DFT results

CoGaO3 [Pm-3m] | LDA (remark: doubtful: it includes the strain energy of another functional's geometry) | ΔEf -1.0 eV/atom
AgAuCa2Sb4 [P-4m2] | r2SCAN | ΔEf -0.6 eV/atom
Sn2TaS6 [P-3m1] | r2SCAN (remark: doubtful: it includes the strain energy of another functional's geometry) | ΔEf -0.7 eV/atom
In3P2As [I-4m2] | r²SCAN+D4 | ΔEf -0.4 eV/atom
BiAlO4 [P3221] | PW91 (remark: doubtful: it includes the strain energy of another functional's geometry) | ΔEf -1.5 eV/atom
MgTa2O6 [Cmmm] | r2SCAN (remark: doubtful: it includes the strain energy of another functional's geometry) | ΔEf -3.1 eV/atom
WTaSe4 [Cmmm] | rSCAN (remark: doubtful: it includes the strain energy of another functional's geometry) | ΔEf -0.4 eV/atom
BiAlO3 [R3m] | MACE-MPA-0+D3(BJ) (machine-learned potential) | ΔEf -2.3 eV/atom
Ca2TiRuO6 [I4/m] | SevenNet-0 (machine-learned potential) | ΔEf -2.5 eV/atom
GeSi9 [I-4] | PBE (remark: doubtful: it includes the strain energy of another functional's geometry) | ΔEf 0.0 eV/atom
WNbO4 [Cmmm] | PW91 (remark: doubtful: it includes the strain energy of another functional's geometry) | ΔEf -2.2 eV/atom
PbSrSi2O6 [P4/mmm] | r2SCAN (remark: doubtful: it includes the strain energy of another functional's geometry) | ΔEf -2.5 eV/atom
Ga4Pt4YLa [P4mm] | r2SCAN (remark: doubtful: it includes the strain energy of another functional's geometry) | ΔEf -1.1 eV/atom
W2MoVS8 [Pmm2] | vdW-DF-C09 (remark: doubtful: it includes the strain energy of another functional's geometry) | ΔEf -1.2 eV/atom
MoTiN2 [P-6] | PET-OMat-S (machine-learned potential) | ΔEf -1.1 eV/atom
BeCdSSe [P3m1] | PET-OMAD-S (machine-learned potential) | ΔEf -0.6 eV/atom
OsNiCl6 [C2] | LDA | ΔEf -0.7 eV/atom
Bi7AsTe4 [P3m1] | PBE+D3(BJ) | ΔEf -0.1 eV/atom
PbGeCSi [Pm] | WC (remark: doubtful: it includes the strain energy of another functional's geometry) | ΔEf 0.6 eV/atom
InScO3 [R32] | SevenNet-l3i5 (machine-learned potential) | ΔEf -2.5 eV/atom
AlFeMnSb [P21] | PBE | ΔEf 0.0 eV/atom
Ga2InAlO6 [R3] | MACE-MPA-0+D3(BJ) (machine-learned potential) | ΔEf -2.3 eV/atom
Sn2Hf4SiGeO16 [P-4m2] | r2SCAN (remark: doubtful: it includes the strain energy of another functional's geometry) | ΔEf -2.8 eV/atom
CuCoTa [Imma] | PET-OMat-S (machine-learned potential) | ΔEf 0.0 eV/atom
Mo3WTe8 [P-6m2] | rVV10 | ΔEf -0.1 eV/atom
HfZrN2 [P4/mmm] | r²SCAN+rVV10 | ΔEf -2.1 eV/atom
Sr2GeCrO6 [P-3m1] | PBEsol | ΔEf -2.3 eV/atom
B2NP [P-4m2] | PBE+D3(BJ) (remark: doubtful: it includes the strain energy of another functional's geometry) | ΔEf -0.4 eV/atom
AlNiLa2O6 [P4/mmm] | PBE (remark: doubtful: it includes the strain energy of another functional's geometry) | ΔEf -2.8 eV/atom
AlB7P8 [Fmm2] | MACE-MPA-0+D3(BJ) (machine-learned potential) | ΔEf 0.2 eV/atom
VLuB2O6 [R-3] | PBE+U | ΔEf -3.1 eV/atom
BaRhAgIn2 [I4mm] | LAK (remark: doubtful: it includes the strain energy of another functional's geometry) | ΔEf -0.3 eV/atom